First-principles data

When BrCs3I2 [I4/mmm, tetragonal] (-2.25% equibiaxial strain in (001)) is calculated with r²SCAN, the total energy per atom referenced to zero strain is 5.376 meV atom⁻¹ and the avg. in-plane stress (+ = tension) is -0.721 GPa.
When Ge3Ta5 [I4/mcm, tetragonal] (+1.5% equibiaxial strain in (001)) is calculated with GGA-PBE, the volume per atom is 17.1 Å³ per atom.
We ran HSE on a sheet of Hf4N4Cl3Br and found that its calculated minimum direct energy gap is 3.260 eV.
When Al2O6SrTi [P4/mmm, tetragonal] is calculated with HSE, the calculated minimum direct energy gap is 1.811 eV.
We ran MACE-MPA-0 (machine-learned potential) on SiTa [P6_3/mmc, hexagonal] (P = 1.5 GPa) and found that its min. optical phonon freq. at Γ (imag. as negative) is 30.83 1/cm.
When HfS3Se3Zr2 [P3m1, trigonal] (uniaxial strain ε = -3% along [11-20]) is calculated with GW (G0W0@PBE), the calculated minimum direct energy gap is 1.776 eV.
We ran PBE0@PBE on BrClLiNa [R3m, rhombohedral] (+3% biaxial strain in (0001), no Poisson relaxation) and found that its calculated band gap is 6.28 eV.
When AlAuO2 [R-3m, rhombohedral] is calculated with DFT-LDA, the ρ_calc is 9.829 g/cm³, the nearest-neighbor distance averaged over all atoms is 1.951 Å, the lattice constant a is 2.874 Å and the c-axis length is 18.14 Å.
When Cs2CdS2O6 [R-3m] is calculated with HSE06@PBE, the calculated band gap is 4.97 eV.
When Bi2RuFeO6 [C2/m] is calculated with MACE-MPA-0 (machine-learned potential), the isotropic shear modulus μ (Hill approximation) is 36.64 GPa and the VRH Young's modulus is 98.57 GPa.
We ran GGA-PBE on F6HfLi2 [P-31m, trigonal] (remark: doubtful) and found that its electron band mass is 4.20 m_0.
We ran PET-OMAD-S (machine-learned potential) on CSiSn8 [Imm2, orthorhombic] and found that its isotropic shear modulus μ (Hill approximation) is 16.64 GPa, its VRH Young's modulus is 45.21 GPa, its VRH Poisson's ratio is 0.358, its Vickers hardness (empirical model) is 2.513 GPa, its polycrystalline P-wave velocity is 3.624 km s⁻¹ and its v_t (polycrystal) is 1.703 km s⁻¹.
When AsGa4InSb4 [R3m, rhombohedral] is calculated with GGA-PBE, the lattice constant a is 4.393 Å, the c-axis length is 53.93 Å, the ρ_calc is 5.282 g/cm³ and the nearest-neighbor distance averaged over all atoms is 2.655 Å.
When GeNi2Si [Pmc2_1, orthorhombic] (+1% equibiaxial strain in (010)) is calculated with GGA-PBE, the volume per atom is 13.1 Å³ per atom.
We ran BLYP on AlB2-type B2V [P6/mmm, hexagonal] (-3% equibiaxial strain in (0001)) (remark: without LO-TO splitting) and found that its top zone-centre optical mode is 988 1/cm.
We ran DFT-LDA on AlGa4P5 [R3m, rhombohedral] (-2.25% equibiaxial strain in (0001)) and found that its lattice constant a is 3.736 Å, its c-axis length is 47.34 Å, its ρ_calc is 4.010 g/cm³, its nearest-neighbor distance averaged over all atoms is 2.308 Å, its shortest bond length from Ga to its first coordination sphere is 2.306 Å and its longest Ga bond length in the first coordination shell is 2.334 Å.
When Hg5S4Se [Cm, monoclinic] is calculated with GGA-PBEsol, the ⟨d⟩ from the Hg site to its 4 NNs is 2.572 Å.
When BiMg [P-6m2, hexagonal] (-1% equibiaxial strain in (0001)) is calculated with RPBE, the density of states within about 0.2 eV of the Fermi energy is 0.518 states/eV per atom and the Fermi velocity averaged over the Fermi surface is 10.38 10⁵ m/s.
When Ga2GeSiO7 [Cm] is calculated with r²SCAN, the calculated band gap is 3.57 eV.
When O9SnSr3Ti2 [P-3m1, trigonal] is calculated with HSEsol, the calculated band gap is 3.99 eV.
When Al4As2In3P5 [Cm, monoclinic] (shear strain of +3.6% between the [001] and [010] directions) is calculated with GGA-PBE, the nearest-neighbor distance averaged over all atoms is 2.440 Å, the shortest bond length from Al to its first coordination sphere is 2.384 Å and the longest Al bond length in the first coordination shell is 2.480 Å.
When Y2In3BAs6 [Cm] is calculated with GGA-PBE, the volume per atom is 26.8 Å³ per atom.
We ran SevenNet-l3i5 (machine-learned potential) on Co2Li3O6V [C2/m, monoclinic] and found that its isotropic shear modulus μ (Hill approximation) is 42.05 GPa, its VRH Young's modulus is 111.9 GPa, its VRH Poisson's ratio is 0.330, its polycrystalline P-wave velocity is 6.066 km s⁻¹, its v_t (polycrystal) is 3.053 km s⁻¹ and its Debye temperature (elastic) is 494.4 K.
When S3Se5Sn4 [Cm, monoclinic] is calculated with DFT-LDA (remark: doubtful: the gap is so narrow that the bands may be inverted), the reciprocal of the direction-averaged inverse hole effective mass is 0.468 m_0.